compound, theory, remark, electron barrier [eV], hole barrier [eV]
CoSi2 deposited on InAs (110), r2SCAN with HSE06 band edges, this method failed a lab check: a barrier's change between two contacts on one III–V crystal; this method failed a lab check: a barrier's change between two nitrides or other such compounds on Si or Ge, -0.41, 0.66
Hf0.9Lu0.1O1.95 deposited on Si, r2SCAN with hybrid band edges, a learned potential made the glass; this method failed its lab check, 1.432, 3.639
Ti deposited on InAs (110), r2SCAN with HSE06 band edges, this method failed a lab check: a barrier's change between two contacts on one III–V crystal; this method failed a lab check: a barrier's change between two nitrides or other such compounds on Si or Ge, -0.48, 0.73
ThN (100)/Cu3NbSe4 (100) stack, r2SCAN+rVV10 with HSE06 band edges, this method failed a lab check: a barrier's change between two metals on one substrate, 0.34, 1.81
Sc3CoC4 on c-BN(001), r2SCAN with HSE06 band edges, this method failed its lab check, 3.19, 2.59
Zr2Ni on BP(110), r2SCAN with HSE06 band edges, this method failed its lab check, 1.16, 0.78
"GdSi deposited on Si (001), with Cl segregation", r2SCAN with HSE06 band edges, this method failed its lab check; 4f levels left out, 0.38, 0.73
MoP (10-10)/Ca3PN (110) stack, r2SCAN+rVV10 with HSE06 band edges, this method failed a lab check: a barrier's change between two metals on one substrate, 1.69, -0.07